formula  space group  case  functional  remark  specific surface energy [J m-2]
Cd2HgZn2Se5  R3m  (11-20) surface, 4.2 Å film  HSE  -  0.20
V3B2(100) slab  P4/mbm, tetragonal  11.4 Å slab  DFT-LDA  doubtful: it includes the strain energy of another functional's geometry  4.50
CaRh2B2(010) slab  Fddd, orthorhombic  6.9 Å slab  DFT-LDA  doubtful: it includes the strain energy of another functional's geometry  2.08
TaVSi(100) slab  P4/nmm, tetragonal  5.3 Å slab  GGA-PBEsol  -  3.03
KHg2AlS4(010) slab  I222, orthorhombic  11.2 Å slab  HSEsol+SOC  doubtful: it includes the strain energy of another functional's geometry  0.17
Ba2SeH2(10-11) slab  P-3m1, trigonal  13.9 Å slab  DFT-LDA  doubtful: it includes the strain energy of another functional's geometry  0.74
Zr2Ru3PdSi3  Amm2  (110) surface, 3.5 Å film  GGA-PBEsol  -  2.42
Y2ScIn2  P4/mbm  (100) surface, 15.6 Å film  HSE  doubtful: it includes the strain energy of another functional's geometry  1.42
BaSrSi(110) slab  F-43m, cubic  5.5 Å slab  MS-B86bl  doubtful: it includes the strain energy of another functional's geometry  0.42
HgSnBi2(11-20) slab  R-3m, rhombohedral  6.6 Å slab  optB86b-vdW  doubtful: it includes the strain energy of another functional's geometry  0.53
NiAlNO(101) slab  P4/nmm, tetragonal  9.4 Å slab  PET-OMAD-S (machine-learned potential)  -  0.79
CsRbPdSe2(010) slab  Imm2, orthorhombic  19.0 Å slab  HSE  -  0.39